First-principles data

niobium titanium oxide NbTi3O8 (C2/m), +2.4% biaxial strain parallel to (001) / DFT-r2SCAN / net spin moment: 0.08 μB/atom
barium manganese arsenide BaMn2As2 (I4/mmm), -0.5% biaxial strain parallel to (001) / DFT (LDA) / net spin moment: 0.00 μB/atom